formula	case	functional	remark	result
an isolated pair of neutral Sr and Lu atoms	lowest electronic state found, classical scattering by the repulsive part of the potential, by centre-of-mass energy	scalar-relativistic LDA	not checked against measurements	σ<sub>m</sub> at 100 eV 5.03 Å²; σ<sub>m</sub> at 300 eV 3.18 Å²; σ<sub>m</sub> at 1000 eV 1.79 Å²; σ<sub>m</sub> at 3000 eV 0.998 Å²
isolated neutral S–Pb diatomic system	vs. E<sub>cm</sub>, classical scattering on the repulsive part of V(r), lowest state found	scalar-relativistic ωB97M-V	not checked against measurements	σ<sub>m</sub> at 100 eV 4.48 Å²; σ<sub>m</sub> at 300 eV 2.76 Å²; σ<sub>m</sub> at 1000 eV 1.49 Å²; σ<sub>m</sub> at 3000 eV 0.753 Å²
isolated neutral H–Sr diatomic system	vs. E<sub>cm</sub>, classical scattering on the repulsive part of V(r), lowest state found	scalar-relativistic ωB97M-V	not checked against measurements	σ<sub>m</sub> at 100 eV 1.12 Å²; σ<sub>m</sub> at 300 eV 0.479 Å²; σ<sub>m</sub> at 1000 eV 0.156 Å²; σ<sub>m</sub> at 3000 eV 0.0493 Å²
isolated neutral Ge–In diatomic system	vs. E<sub>cm</sub>, classical scattering on the repulsive part of V(r), lowest state found	scalar-relativistic ωB97M-V	not checked against measurements; the basis may hold a barely bound electron too tightly	σ<sub>m</sub> at 3000 eV 0.846 Å²
an isolated pair of neutral Y and Ba atoms	lowest electronic state found, classical scattering by the repulsive part of the potential, by centre-of-mass energy	scalar-relativistic CCSD(T)	not checked against measurements; less sure, as one determinant describes the pair poorly	σ<sub>m</sub> at 100 eV 6.02 Å²; σ<sub>m</sub> at 300 eV 3.67 Å²; σ<sub>m</sub> at 1000 eV 1.94 Å²; σ<sub>m</sub> at 3000 eV 1.03 Å²
an isolated pair of neutral Ge and Hg atoms	lowest electronic state found, classical scattering by the repulsive part of the potential, by centre-of-mass energy	scalar-relativistic r2SCAN	not checked against measurements	σ<sub>m</sub> at 100 eV 4.84 Å²; σ<sub>m</sub> at 300 eV 3.17 Å²; σ<sub>m</sub> at 1000 eV 1.79 Å²; σ<sub>m</sub> at 3000 eV 0.988 Å²
isolated neutral Ca–Lu diatomic system	vs. E<sub>cm</sub>, classical scattering on the repulsive part of V(r), lowest state found	scalar-relativistic Hartree-Fock	not checked against measurements	σ<sub>m</sub> at 100 eV 4.49 Å²; σ<sub>m</sub> at 300 eV 2.65 Å²; σ<sub>m</sub> at 1000 eV 1.41 Å²; σ<sub>m</sub> at 3000 eV 0.738 Å²
an isolated pair of neutral Cl and Ar atoms	lowest electronic state found, classical scattering by the repulsive part of the potential, by centre-of-mass energy	scalar-relativistic ωB97M-V	not checked against measurements	σ<sub>m</sub> at 100 eV 3.45 Å²; σ<sub>m</sub> at 300 eV 1.99 Å²; σ<sub>m</sub> at 1000 eV 0.861 Å²; σ<sub>m</sub> at 3000 eV 0.370 Å²
isolated neutral Zr–Pd diatomic system	vs. E<sub>cm</sub>, classical scattering on the repulsive part of V(r), lowest state found	scalar-relativistic ωB97M-V	not checked against measurements	σ<sub>m</sub> at 100 eV 4.58 Å²; σ<sub>m</sub> at 300 eV 3.03 Å²; σ<sub>m</sub> at 1000 eV 1.77 Å²; σ<sub>m</sub> at 3000 eV 0.942 Å²
isolated neutral Fe–Ga diatomic system	vs. E<sub>cm</sub>, classical scattering on the repulsive part of V(r), lowest state found	scalar-relativistic ωB97M-V	not checked against measurements	σ<sub>m</sub> at 100 eV 3.56 Å²; σ<sub>m</sub> at 300 eV 2.19 Å²; σ<sub>m</sub> at 1000 eV 1.13 Å²; σ<sub>m</sub> at 3000 eV 0.584 Å²
isolated neutral Cl–Re diatomic system	vs. E<sub>cm</sub>, classical scattering on the repulsive part of V(r), lowest state found	scalar-relativistic Hartree-Fock	not checked against measurements	σ<sub>m</sub> at 100 eV 4.24 Å²; σ<sub>m</sub> at 300 eV 2.61 Å²; σ<sub>m</sub> at 1000 eV 1.39 Å²; σ<sub>m</sub> at 3000 eV 0.712 Å²
isolated neutral Sn–Pt diatomic system	vs. E<sub>cm</sub>, classical scattering on the repulsive part of V(r), lowest state found	scalar-relativistic Hartree-Fock	not checked against measurements	σ<sub>m</sub> at 100 eV 5.76 Å²; σ<sub>m</sub> at 300 eV 3.78 Å²; σ<sub>m</sub> at 1000 eV 2.18 Å²; σ<sub>m</sub> at 3000 eV 1.22 Å²
isolated neutral Be–P diatomic system	vs. E<sub>cm</sub>, classical scattering on the repulsive part of V(r), lowest state found	scalar-relativistic ωB97M-V	not checked against measurements	σ<sub>m</sub> at 100 eV 1.62 Å²; σ<sub>m</sub> at 300 eV 0.773 Å²; σ<sub>m</sub> at 1000 eV 0.300 Å²; σ<sub>m</sub> at 3000 eV 0.0970 Å²
isolated neutral H–Cd diatomic system	vs. E<sub>cm</sub>, classical scattering on the repulsive part of V(r), lowest state found	scalar-relativistic LDA	not checked against measurements	σ<sub>m</sub> at 100 eV 1.07 Å²; σ<sub>m</sub> at 300 eV 0.522 Å²; σ<sub>m</sub> at 1000 eV 0.192 Å²; σ<sub>m</sub> at 3000 eV 0.0614 Å²
isolated neutral Ar–Ag diatomic system	vs. E<sub>cm</sub>, classical scattering on the repulsive part of V(r), lowest state found	scalar-relativistic r2SCAN	not checked against measurements	σ<sub>m</sub> at 100 eV 4.03 Å²; σ<sub>m</sub> at 300 eV 2.45 Å²; σ<sub>m</sub> at 1000 eV 1.32 Å²; σ<sub>m</sub> at 3000 eV 0.647 Å²
isolated neutral Si–Pd diatomic system	vs. E<sub>cm</sub>, classical scattering on the repulsive part of V(r), lowest state found	scalar-relativistic r2SCAN	not checked against measurements	σ<sub>m</sub> at 100 eV 3.59 Å²; σ<sub>m</sub> at 300 eV 2.27 Å²; σ<sub>m</sub> at 1000 eV 1.15 Å²; σ<sub>m</sub> at 3000 eV 0.553 Å²